{"compound": "reaction CoCl* → Co* + Cl* on Si-terminated CoSi2(111) precovered with 2.7 Co per nm²", "system": "cell cross-section 1.12 nm^2", "method": "r2SCAN+rVV10//rev-vdW-DF2", "remark": "this method puts whole depositions too far uphill; may include the slab's own magnetism; the program warned about an electronic state", "reaction energy (each species adsorbed separately) [eV]": 0.20}
{"compound": "4H-silicon carbide", "system": "Mn-for-Si substitution, 4H polytype, charge -1, spin 2, on the quasi-cubic site of Si, about Cs symmetry, nucleus: Si with 4 C at 1.87 to 1.90 Å, 3.05 Å from the atom with the most spin", "method": "DD-PBE0 on HSE06 geometries", "remark": "the isotropic part lacks core polarization", "isotropic ²⁹Si hyperfine coupling a [MHz]": -6.21, "axial ²⁹Si hyperfine coupling b (A∥ = a + 2b) [MHz]": -0.79}
{"compound": "aluminum antimonide (AlSb)", "system": "P-for-Al substitution, neutral charge state, defect density 1×10²⁰ cm⁻³", "method": "PBEsol (partly with r2SCAN force constants) + T-matrix and Boltzmann transport", "remark": "the same calculation in r2SCAN missed its lab check; from a small supercell, whose images affect the defect strongly", "lattice thermal conductivity at 300 K (free paths limited by boundaries to 20 nm) [W/(m K)]": 3.59, "lattice thermal conductivity at 300 K (free paths limited by boundaries to 100 nm) [W/(m K)]": 6.54, "lattice thermal conductivity at 300 K (free paths limited by boundaries to 1000 nm) [W/(m K)]": 10.2}
{"compound": "F on O's site in a stack of monoclinic HfO2(010) between TiN(001) electrodes", "system": "9.9 Å from the electrode's outer plane at interface 1, in the monoclinic HfO2, at a site bonded to 3 Hf, 9.4×10¹³ per cm²", "method": "HSE06 hybrid DFT", "remark": "one site in one model; not checked against measurements", "formation energy at the electrode's Fermi level (against F2 molecules and O2 molecules) [eV]": 1.09}
{"compound": "polar Pca2₁ phase of Hf0.5Zr0.5O2 with 6.25 cat.% Ga and compensating vacancies on 1.56% of O sites", "system": "(001) thin film, +1% epitaxial strain, one Hf15Zr15Ga2O63 SQS supercell, lowest unconstrained path found for ferroelectric switching of 32 f.u.", "method": "r2SCAN+rVV10", "remark": "not checked against measurements; the path passes a structure below both polar states", "switching barrier [meV per formula unit]": 21.9}
{"compound": "gas-phase ion-pair formation e⁻ + nacnac → CH3NC(CH3)CHC(CH3)NCH2⁺ + H⁻ + e⁻", "system": "parent molecule: the neutral radical of the N,N'-dimethyl-2,4-pentanediiminato ligand", "method": "ωB97M-V//ωB97X-D3(BJ)", "remark": "not checked against measurements", "thermochemical threshold energy at 0 K [eV]": 8.73}
{"compound": "gas-phase reaction LaCl → La + Cl", "method": "PBE0-D3(BJ)", "remark": "not checked against measurements; a ground state's spin is unsure; spin-orbit coupling is treated only roughly", "bond dissociation enthalpy at 298 K [kJ/mol]": 501.5, "reaction entropy at 298 K and 1 bar [J/(mol K)]": 91}
{"compound": "clean (10-10)-oriented AlN surface", "system": "reaction Ge (adatom) + Al (top layer) → Ge (top layer) + Al (adatom) (incorporation of an adatom), periodic surface cell, 1.23 nm²", "method": "HSE06-D3(BJ)//r2SCAN+rVV10", "remark": "not checked against measurements", "incorporation energy (negative if favourable) [eV]": 1.23}
{"compound": "germanium (Ge)", "system": "complex formed by a substitutional S dopant and a substitutional Sb dopant, at the measured lattice, charge +1, C3v symmetry, local vibrational mode: the only one, 2-fold degenerate", "method": "RPBE", "harmonic wavenumber (64-site cell, one k-point) [cm-1]": 304}
{"compound": "bare Mo(110)", "system": "O atom (in ClMoO; bonded to Mo, and to 3 Mo of the surface) of reacted MoOCl4 (split into ClMoO (on Mo) and 3 × Cl (on Mo)), coverage 0.89 per nm²", "method": "r2SCAN+rVV10", "remark": "other products may be lower", "bond length O-Mo [Å]": 2.08, "shortest bond length O-Mo (to the surface) [Å]": 2.11, "longest bond length O-Mo (to the surface) [Å]": 2.19, "height above the adsorbate-free surface's top heavy atom [Å]": 1.4}
{"compound": "gas-phase reaction ScCp2Et → ScCp2 + Et", "method": "PBE0-D3(BJ)", "Sc-C distance to the leaving ligand in the reactant [Å]": 2.206, "total Wiberg-Mayer bond order to the leaving ligand": 0.70, "relaxed force constant of the bond that breaks [N/m]": 153, "Bader charge on the leaving ligand in the reactant [e]": -0.57, "electronic dissociation energy to unrelaxed fragments [kJ/mol]": 301}
{"compound": "wurtzite-type ZnO(0001) capacitor with Nb-terminated NbN(111) electrodes at zero bias", "system": "8 cation planes thick, rock-salt NbN strained to fit the film, single domain, at the interface that the polarization points toward", "method": "r2SCAN+rVV10", "remark": "not checked against measurements; an interface reacted; the film reconstructed here", "areal density of contacts from the film's O to the electrode's Nb [per nm²]": 33.3, "shortest length of contacts from the film's O to the electrode's Nb [Å]": 2.18, "mean length of contacts from the film's O to the electrode's Nb [Å]": 2.19}